We ran GGA-PBEsol on the band of the N-H stretch of hydrogen-bonded NH bonded to Hf and Si (one mode per cell) at the reacting site after the step N-H* + Hf(MeCp)2Me(OMe) → N-Hf(MeCp)2(OMe)* + CH4 on β-Si$_{3}$N$_{4}$(0001) functionalized with NH$_{2}$ at 6.0/nm² and NH at 6.0/nm² (1.5 nm² per periodic cell) (remark: such values missed their lab check in r2SCAN+rVV10; the product may have lower forms) and found that its harmonic wavenumber is 3155 cm-1. We ran r2SCAN+rVV10 on the band of the bend of SiH bonded to three Si (2 modes per cell) at the reacting site after the step Si-H* + HfBr4 → Si-HfBr3* + HBr on Si(100)-(2×1):H with one H bonded to each Si of every dimer (1.2 nm² per periodic cell) (remark: the product may have lower forms) and found that its harmonic wavenumber (intensity-weighted mean) is 614 cm-1 and its harmonic wavenumber with D in place of H is 455 cm-1. When the band of the torsion of OH bonded to Si (2 modes per cell) at the reacting site before the step O-H* + O-MoCl4* → (O)2MoCl3* + HCl (earlier: MoCl5 binds at O-H and loses Cl as HCl) on amorphous SiO$_{2}$ surface carrying 4.1 × 10¹⁴ OH/cm² (1.5 nm² per periodic cell) is calculated with GGA-PBEsol (remark: such values missed their lab check in r2SCAN+rVV10; one small patch, and a learned potential made the glass), the harmonic wavenumber (intensity-weighted mean) is 470 cm-1. We ran r2SCAN meta-GGA on the nitrogen interstitial in monoclinic ZrO$_{2}$ (charge +3, C1 symmetry, local vibrational mode: the 3rd highest of 3) (remark: its lab check passed, but had no case like this) and found that its harmonic wavenumber is 883 cm-1 and its harmonic wavenumber (¹⁵N in place of ¹⁴N at the defect's N) is 879 cm-1. We ran GGA-PBEsol on the band of the rock of CH3 bonded to N (the 3rd highest in wavenumber of 3 such; 6 modes per cell) at the reacting site after the step O-H* + Hf(NMe2)4 → O-Hf(NMe2)3* + HNMe2 on Ge(100)-(2×1) with coadsorbed OH and H (one pair per dimer, all OH along one edge of the dimer row) (1.3 nm² per periodic cell) (remark: the product may have lower forms) and found that its harmonic wavenumber (intensity-weighted mean) is 1037 cm-1. We ran r2SCAN+rVV10 on the band of the antisymmetric C-H stretch of CH3 bonded to Si (6 modes per cell) at the reacting site after the step O-H* + SiMe3Cl → O-SiMe3* + HCl on hydroxylated α-Al$_{2}$O$_{3}$(0001) slab bearing 15.3 bridging OH per square nanometer of surface (1.4 nm² per periodic cell) (remark: such values missed their lab check in r2SCAN+rVV10; the product may have lower forms) and found that its harmonic wavenumber (intensity-weighted mean) is 3084 cm-1, its anharmonic wavenumber (Morse estimate) is 2956 cm-1 and its harmonic wavenumber with D in place of H is 2281 cm-1. When gaseous ReO2F (name: fluorodioxorhenium) is calculated with ωB97X-D3(BJ), the harmonic wavenumber (mode 1 of 6 in ascending order) is 136 cm-1, the harmonic wavenumber (mode 2 of 6 in ascending order) is 209 cm-1, the harmonic wavenumber (mode 3 of 6 in ascending order) is 344 cm-1, the harmonic wavenumber (mode 4 of 6 in ascending order) is 723 cm-1, the harmonic wavenumber (mode 5 of 6 in ascending order) is 1058 cm-1 and the harmonic wavenumber (mode 6 of 6 in ascending order) is 1125 cm-1. We ran ωB97X-D3(BJ) on gaseous AlHCl⁻ (singlet, anion of: chlorohydridoaluminium) and found that its harmonic wavenumber (mode 1 of 3 in ascending order) is 344 cm-1, its harmonic wavenumber (mode 2 of 3 in ascending order) is 640 cm-1 and its harmonic wavenumber (mode 3 of 3 in ascending order) is 1467 cm-1. When gallium substituting for silicon paired with the oxygen interstitial in 4H-SiC (4H polytype, charge +1, Cs symmetry, local vibrational mode: the 3rd highest of 3, mainly a stretch of Si-O, in a phonon gap) is calculated with HSE06 at r2SCAN's lattice (remark: its lab check passed, but had no case like this), the harmonic wavenumber is 701 cm-1. When nitrogen substituting for oxygen paired with an oxygen vacancy in bixbyite In$_{2}$O$_{3}$ (charge +1, C1 symmetry, local vibrational mode: the only one) is calculated with PBEsol at r2SCAN's lattice (remark: its lab check passed, but had no case like this), the harmonic wavenumber is 657 cm-1. We ran r2SCAN meta-GGA on a nitrogen vacancy paired with the hydrogen interstitial in 2H-AlN (charge 0, Cs symmetry, local vibrational mode: the 2nd highest of 3, a bend or wag of H across its bonds to Al and Al) and found that its harmonic wavenumber is 1150 cm-1. When the band of the antisymmetric Ge-H stretch of GeH3 bonded to Si (one mode per cell) at the reacting site after the step GeH4(g) → GeH3* + H* (at the two atoms of one dimer (bare Si and bare Si)) on clean Si0.75Ge0.25(001)-2×1 (2.4 nm² per periodic cell) is calculated with rev-vdW-DF2 (remark: the product may have lower forms), the harmonic wavenumber is 2067 cm-1. When an indium vacancy paired with the hydrogen interstitial in InGaZnO$_{4}$ (P2/m) (Ga and Zn ordered in rows, charge -2, Cs symmetry, local vibrational mode: the 2nd highest of 3, a bend or wag of H across its bond to O) is calculated with PBEsol at r2SCAN's lattice, the harmonic wavenumber is 809 cm-1. When the hydrogen interstitial in zinc blende Si$_{0.5}$Ge$_{0.5}$ (an ordered alloy, charge +1, C3v symmetry, local vibrational mode: the highest of 3, an asymmetric Si-H-Ge stretch) is calculated with HSE06 at r2SCAN's lattice (remark: rough, as the stretch pulls hard on its neighbours), the harmonic wavenumber (64-site cell, one k-point) is 2053 cm-1. When Si on Zn's site in wurtzite ZnO (P63mc) (charge +2, C3v symmetry, local vibrational mode: the highest of 3, 2-fold degenerate) is calculated with HSE06 at r2SCAN's lattice (remark: its lab check passed, but had no case like this), the harmonic wavenumber is 849 cm-1. When the band of the La-F stretch of F bonded to three La (one mode per cell) on fluorinated hexagonal La2O3(0001), with 15.0 F per nm² (1.2 nm² per periodic cell) is calculated with r2SCAN+rVV10 (remark: such values missed their lab check in r2SCAN+rVV10; one of several forms of this termination; less sure, as it couples to atoms that were held), the harmonic wavenumber is 358 cm-1. When indium substituting for gallium paired with the hydrogen interstitial in monoclinic Ga$_{2}$O$_{3}$ (charge +1, at a 6-fold site of Ga, C1 symmetry, local vibrational mode: the highest of 3, mainly a stretch of O-H) is calculated with PBEsol at r2SCAN's lattice (remark: rough, as the stretch pulls hard on its neighbours), the harmonic wavenumber (80-site cell, one k-point) is 2676 cm-1. When the band of the Mo-Cl stretch of Cl bonded to Mo (one mode per cell) at the reacting site after the step MoO2Cl2 → MoO2Cl* + Cl* on ($\bar{1}$11)-oriented monoclinic HfO$_{2}$ with a bare surface (1.3 nm² per periodic cell) is calculated with rev-vdW-DF2 (remark: such values missed their lab check in r2SCAN+rVV10; the product may have lower forms), the harmonic wavenumber is 403 cm-1. We ran PBEsol at r2SCAN's lattice on Al on Hf's site next to interstitial H in HfZrO4 (Pc) (polar orthorhombic phase, Hf and Zr in alternate (001) planes, charge -2, C1 symmetry, local vibrational mode: the 3rd highest of 3) and found that its harmonic wavenumber (96-site cell, one k-point) is 1036 cm-1.